amorphous Si-Ta-O (cation ratio Si:Ta = 73:27) / r2SCAN meta-GGA (remark: a learned potential made the glass) / ΔE_f: -2.913 eV atom⁻¹
amorphous Al-Sc-Si-Sr-O (cation ratio Al:Sc:Si:Sr = 59:20:16:5) / r2SCAN meta-GGA (remark: a learned potential made the glass) / ΔE_f: -3.221 eV atom⁻¹
amorphous germanium-arsenic-tellurium-selenium (30 at.% Ge, 12 at.% As, 33.6 at.% Te and 24.4 at.% Se) / r2SCAN+D3 (remark: a learned potential made the glass) / ΔE_f: -0.014 eV atom⁻¹
amorphous gallium-silicon-selenium-sulfur (7 at.% Ga, 16 at.% Si, 63.9 at.% Se and 13.1 at.% S) / r2SCAN+D3 (remark: a learned potential made the glass) / ΔE_f: -0.288 eV atom⁻¹
amorphous Si25.6Sc6.7Ti2.8O61N3.9 / r2SCAN meta-GGA (remark: a learned potential made the glass) / ΔE_f: -2.932 eV atom⁻¹
amorphous Si17.2Al13.8Y6.4O58.2N4.4 / r2SCAN meta-GGA (remark: a learned potential made the glass) / ΔE_f: -2.999 eV atom⁻¹
amorphous As29Si13Ge5S53 / r2SCAN+D3 (remark: a learned potential made the glass) / ΔE_f: -0.287 eV atom⁻¹
amorphous germanium-selenium-sulfur (18 at.% Ge, 65.6 at.% Se and 16.4 at.% S) / r2SCAN+D3 (remark: a learned potential made the glass) / ΔE_f: -0.089 eV atom⁻¹
amorphous Si-Mg-O (cation ratio Si:Mg = 68:32) / r2SCAN meta-GGA (remark: a learned potential made the glass) / ΔE_f: -2.908 eV atom⁻¹
amorphous Si23.6Al13.4Y2.4O40.7N20 / r2SCAN meta-GGA (remark: a learned potential made the glass) / ΔE_f: -2.341 eV atom⁻¹
amorphous Si23.6Sr15.8O55.8N4.8 / r2SCAN meta-GGA (remark: a learned potential made the glass) / ΔE_f: -2.937 eV atom⁻¹
amorphous germanium-silicon-sulfur (30 at.% Ge, 16 at.% Si and 54 at.% S) / r2SCAN+D3 (remark: a learned potential made the glass) / ΔE_f: -0.353 eV atom⁻¹